Calculated properties

| formula | case | theory | remark | result |
|---|---|---|---|---|
| interstitial Cl in amorphous In-Ga-Zn oxide (In:Ga:Zn = 10:1:1) | mean over sites | HISS + transition-state theory with r2SCAN prefactors | a learned potential made the glass; not checked against measurements; a lower hop is often missed; one hop doesn't show how mobile it is | log10 of the lowest-barrier hop's rate per second (charge -1, Cl moves to another place, at 100 °C) -12.8; log10 of the lowest-barrier hop's rate per second (charge -1, Cl moves to another place, at 250 °C) -5.3; log10 of the lowest-barrier hop's rate per second (charge -1, Cl moves to another place, at 400 °C) -1.1 |
| gaseous BMe3(NHMe2) | name: (dimethylamine)trimethylboron | ωB97M-V//ωB97X-D3(BJ) | not checked against measurements | vertical ionization energy 9.41 eV; adiabatic ionization energy 8.19 eV |
| gaseous CrS | name: chromium monosulfide | binary-encounter-Bethe (BEB) theory on G0W0 levels//ωB97X-D3(BJ) | not checked against measurements; spin-contaminated | peak total electron-impact ionization cross section 9.33 Å²; electron energy at the peak of the ionization cross section 64 eV |
| the gas-phase dissociative electron attachment e⁻ + SiMe2(OtBu) → SiMe2 + OtBu⁻ | - | CCSD(T)//ωB97X-D3(BJ) | not checked against measurements | thermochemical threshold energy at 0 K 1.96 eV |